When the reaction AsH3(g) → AsH2* + H* (dissociative adsorption; AsH2 goes to the In atom and H to the P atom) at two bonded surface atoms (bare In and bare P) on clean InP(111)A-(2×2) surface (1.80 nm² surface cell) is calculated with r²SCAN+rVV10, the QTAIM (Bader) charge of the reacting In atom at the transition state is 0.88 e, the QTAIM (Bader) charge of the reacting P atom at the transition state is -0.73 e, the QTAIM (Bader) charge of the reacting As atom at the transition state is 0.29 e and the QTAIM (Bader) charge of the reacting H atom at the transition state is 0.02 e.